orthorhombic Y<sub>4</sub>GaGeN (Cmcm, no. 63) was studied in DFT (r2SCAN), where its plasma frequency equals 1.34 eV, its rms Fermi velocity equals 3.80 ×10⁵ m/s, its resistivity times mean free path equals 115 ×10⁻¹⁶ Ω m², its lowest plasma frequency equals 1.13 eV, its highest plasma frequency equals 1.67 eV and its resistivity times mean free path along best axis equals 83.9 ×10⁻¹⁶ Ω m².

Within DFT (r2SCAN), AgAu3Zn (P-1) is found to have a resistivity times mean free path along worst axis of 13.2 ×10⁻¹⁶ Ω m².

C8H10MnN12 (P-1) was studied in r2SCAN+rVV10, where its magnetisation equals 0.19 T.

Within r2SCAN+rVV10, monoclinic BaCeNiSe<sub>4</sub> (P2<sub>1</sub>/m, no. 11) is found to have a quadrupole coupling size (Ni) of 30.8 MHz and a highest NQR line (Ni) of 15.8 MHz.

CaAu2Al4 (Pnma) was studied in DFT (r2SCAN), where its formation energy equals -0.5 eV per atom.

tetragonal Ba<sub>4</sub>RhO<sub>6</sub> (I4/mmm, no. 139) was studied in DFT (r2SCAN), where its reflectance (450 nm) equals 15 %, its reflectance (550 nm) equals 12 %, its reflectance (633 nm) equals 15 % and its reflectance (650 nm) equals 17 %.

La4GeTe2Se (P2/m) was studied in r2SCAN+rVV10, where its interband ε2 (0.5 eV) equals 17, its interband ε2 (0.75 eV) equals 7.8, its interband ε2 (1 eV) equals 3.6, its interband ε2 (1.25 eV) equals 3.0, its interband ε2 (1.5 eV) equals 5.3 and its interband ε2 (2 eV) equals 5.9.

Within r2SCAN+rVV10, monoclinic NiCoTe<sub>4</sub> (C2/m, no. 12) is found to have a plasma frequency of 4.07 eV, a rms Fermi velocity of 6.40 ×10⁵ m/s, a resistivity times mean free path of 20.9 ×10⁻¹⁶ Ω m², a lowest plasma frequency of 3.06 eV, a highest plasma frequency of 4.53 eV and a resistivity times mean free path along best axis of 16.6 ×10⁻¹⁶ Ω m².